According to GW (G0W0@r²SCAN), Cu2ZnSiS4 (CZSiS) [Pmn2_1] (+1.5% uniaxial strain along [001]) has a calculated smallest direct gap of 2.241 eV. Measurements on unstrained Cu2ZnSiS4 (wurtz-stannite, Pmn21) find a smallest direct gap of 3.39 eV (single crystal, E perpendicular to c, extrapolated to 0 K, piezoreflectance). According to SCAN0, rock-salt MgSe [Fm-3m] has a calculated smallest direct gap of 4.741 eV. In the lab, MgSe (zinc blende, F-43m) shows a band gap of 4.05 eV (300 K). According to TASK, NaLiGa2Se4 [I-4] has a calculated smallest direct gap of 3.607 eV. According to PBE0, NaIrTe2 [P6_3/mmc] (+1.5% biaxial strain in the (0001) plane) has a calculated smallest direct gap of 1.780 eV, a total energy per atom referenced to zero strain of 5.036 meV atom⁻¹ and an average in-plane stress (tensile positive) of 2.053 GPa. According to DD-RSH-CAM, Mg3CdO4 [Pmmm] (-0.75% uniaxial strain along [100]) has a calculated smallest direct gap of 6.002 eV. According to HSE06, CsBe4P3 [P4/mmm] (at 4 GPa) has a calculated smallest direct gap of 1.400 eV. According to GLLB-SC, Pb3CdSe4 [C2/m] (-2.25% biaxial strain in the (010) plane) has a calculated smallest direct gap of 1.534 eV. According to r²SCAN+D3(BJ), Cd4ZnS4Se [R3m] (+2.4% biaxial strain in the (0001) plane) has a calculated smallest direct gap of 1.414 eV. At the LC-ωPBE level, K2SrCdCl6 [Fm-3m] shows a calculated smallest direct gap of 11.12 eV. At the GW (G0W0@HSE06) level, PbTi2O5 [Pmmn] shows a calculated smallest direct gap of 5.003 eV. According to M11-L, Br2ICl [C2/m] (-1.5% biaxial strain in the (001) plane) has a calculated smallest direct gap of 1.592 eV. According to r²SCANh, In4AlP4As [Imm2] (-1.5% biaxial strain in the (010) plane) has a calculated smallest direct gap of 1.739 eV, a total energy per atom referenced to zero strain of 5.090 meV atom⁻¹ and an average in-plane stress (tensile positive) of -2.197 GPa. At the PBEsol level, Sc2InAlN4 [R3m] (+1.5% biaxial strain in the (0001) plane) shows a calculated smallest direct gap of 1.658 eV. According to r2SCAN, CdSn4S2Se3 [R3m] has a calculated smallest direct gap of 0.923 eV. According to DD-RSH-CAM, LaAsO4 (lanthanum orthoarsenate) [I4_1/amd] has a calculated smallest direct gap of 8.266 eV. At the LDA level, PbPtO4 [I4_1md] shows a calculated smallest direct gap of 0.401 eV. At the HISS level, In3BN3P [P3m1] shows a calculated smallest direct gap of 0.684 eV. According to HSE06+D3, Te2Se [P6_3mc] has a calculated smallest direct gap of 0.871 eV. According to PBEsol, Rb2MgHgF6 [Fm-3m] has a calculated smallest direct gap of 3.025 eV. At the LDA level, marcasite-type iron diselenide [Pnnm] (+1% biaxial strain in the (010) plane) shows a calculated smallest direct gap of 0.677 eV. According to HSE06, Sc4GaN5 [Immm] has a calculated smallest direct gap of 1.911 eV. According to HLE17, alpha-silver gallate [R-3m] (at 2.5 GPa) has a calculated smallest direct gap of 2.492 eV. When AgGaO2 (β, cristobalite structure, Pna21) at ambient pressure is measured, the band gap is 2.18 eV. At the HSE12s level, NaScTe2 [P-3m1] shows a calculated smallest direct gap of 2.221 eV. According to LDA, KLiCdS2 [I-4m2] (on the lattice of KLiZnS2) has a calculated smallest direct gap of 2.227 eV. According to PBEsol, SrPbCdO2ICl [Cm] (on the lattice of CaPbCdO2ICl) has a calculated smallest direct gap of 2.967 eV. At the r²SCAN+D4 level, pyroxene-type BiGaO3 (+1.5% biaxial strain in the (010) plane, other dimensions held) shows a calculated smallest direct gap of 2.426 eV. According to GLLB-SC, F (elemental fluorine) [Fmmm] has a calculated smallest direct gap of 5.944 eV. According to CAM-B3LYP, In4Sb3Bi [P-43m] has a calculated smallest direct gap of 1.611 eV. According to HSE12s, La2O2ClI [P4mm] has a calculated smallest direct gap of 5.004 eV. According to PBEsol, BaSrAuBi [F-43m] has a calculated smallest direct gap of 0.727 eV. At the HSE06 level, Ag2Ga2S3Te [C2] (+1.5% biaxial strain in the (010) plane, other dimensions held) shows a calculated smallest direct gap of 1.827 eV, a total energy per atom referenced to zero strain of 3.901 meV atom⁻¹ and an average in-plane stress (tensile positive) of 1.696 GPa. At the HISS level, Hg2Cd3S4Se [R3m] (+1% biaxial strain in the (0001) plane) shows a calculated smallest direct gap of 1.155 eV, a total energy per atom referenced to zero strain of 1.667 meV atom⁻¹ and an average in-plane stress (tensile positive) of 1.027 GPa.